Simulation summary

formula, space group, functional, polycrystalline P-wave velocity [km/s], polycrystalline transverse sound velocity [km/s], Debye temperature ΘD from the average sound velocity [K]
Y2NiZnSi2, Pmm2, PBEsol, 5.622, 3.147, 395.1